| crystal | system | method | remark | principal ¹⁷⁷Hf hyperfine value (smallest in size) [MHz] | principal ¹⁷⁷Hf hyperfine value (middle in size) [MHz] | principal ¹⁷⁷Hf hyperfine value (largest in size) [MHz] |
|---|---|---|---|---|---|---|
| m-hafnium oxide | Nb-S pair (Nb_Hf–S_O), charge -1, spin 1, on the O site with 3 Hf at a mean 2.08 Å, about C1 symmetry, nucleus: Hf with 6 O at 2.03 to 2.26 Å and 1 S at 2.53 Å, 3.48 Å from the atom with the most spin | HSE06 hybrid DFT | hardly checked against measurements for such a metal; the isotropic part lacks core polarization | 13.2 | 13.6 | 14.6 |